## TiCo6Ge6 (space group P6/mmm)
DFT-PBEsol results
density: 8.532 g/cm3
mean nearest-neighbour distance: 2.420 angstrom
lattice parameter along the a axis: 4.963 angstrom
unit cell dimension c: 7.639 angstrom
avg. NN distance at the Ti site (20 neighbors): 2.990 angstrom

## Ge2SnN4 (space group P21/m)
DFT-PBE results
density: 5.349 g/cm3
mean nearest-neighbour distance: 1.887 angstrom
lattice parameter along the a axis: 8.368 angstrom
b: 3.227 angstrom
unit cell dimension c: 8.430 angstrom
conventional unit-cell parameter β: 119.2 °

## MgZrN2 (space group Ima2)
DFT-PBEsol results
density: 3.453 g/cm3
mean nearest-neighbour distance: 2.026 angstrom
lattice parameter along the a axis: 5.884 angstrom
b: 8.159 angstrom
unit cell dimension c: 5.752 angstrom
avg. NN distance at the Mg site (3 neighbors): 2.060 angstrom

## ordered Al0.25In0.75N (space group Pm-3m)
DFT-PBEsol results
density: 7.587 g/cm3
mean nearest-neighbour distance: 2.270 angstrom
lattice parameter along the a axis: 4.540 angstrom
avg. NN distance at the In site (6 neighbors): 2.270 angstrom

## WMoP3Sb (space group Cm)
DFT-r2SCAN results
density: 8.330 g/cm3
mean nearest-neighbour distance: 2.383 angstrom
lattice parameter along the a axis: 11.67 angstrom
b: 3.231 angstrom
unit cell dimension c: 5.233 angstrom
conventional unit-cell parameter β: 92.10 °

## AuAg (space group P-6m2)
DFT-PBE results
density: 14.03 g/cm3
mean nearest-neighbour distance: 2.942 angstrom
lattice parameter along the a axis: 2.945 angstrom
unit cell dimension c: 4.802 angstrom
shortest Au–X distance (X any atom): 2.942 angstrom

## Li2InAlS4 (space group I-4)
DFT-PBEsol results
density: 2.815 g/cm3
mean nearest-neighbour distance: 2.326 angstrom
lattice parameter along the a axis: 5.611 angstrom
unit cell dimension c: 10.64 angstrom
avg. NN distance at the S site (4 neighbors): 2.391 angstrom

## ScAlO3 (space group R32)
DFT-PBEsol results
density: 3.987 g/cm3
mean nearest-neighbour distance: 1.952 angstrom
lattice parameter along the a axis: 5.056 angstrom
unit cell dimension c: 13.54 angstrom
avg. NN distance at the Al site (6 neighbors): 1.949 angstrom
lab value: ScAlO3 (perovskite, Pnma): density = 4.28 g/cm³